Simulation summary

r2SCAN meta-GGA gives the (H<sub>i</sub> + La<sub>Zr</sub>) complex in monoclinic ZrO<sub>2</sub> (charge -2, C1 symmetry, atom: the defect's H, with 2 Zr, 4 O and 1 La as neighbours) a single-atom spring constant k<sub>max</sub> along the stiffest direction with all other atoms clamped of 6.16 eV/Å², an on-site force constant along the intermediate principal axis (all other atoms fixed) of 5.27 eV/Å², a smallest eigenvalue of the on-site force-constant matrix with all other atoms held fixed of 2.98 eV/Å² and a decrease in harmonic zero-point energy on replacing hydrogen with deuterium of 60 meV.